Formula & Symmetry & Functional & Remark & Energy of formation [eV per atom] \\
\hline
C$_{10}$H$_{8}$N$_{2}$O$_{2}$Te & P-1 & mBEEF & doubtful: it includes the strain energy of another functional's geometry & -0.1 \\
Cu3 Ta1 Zr2 & P4/mmm & optPBE-vdW & doubtful: it includes the strain energy of another functional's geometry & 0.0 \\
Pt1 Sr3 & P6$_{3}$22 & MACE-MPA-0 (machine-learned potential) & - & -0.5 \\
Ca1 Cu1 Ga2 Pd1 & I-4m2 & r2SCAN & - & -0.5 \\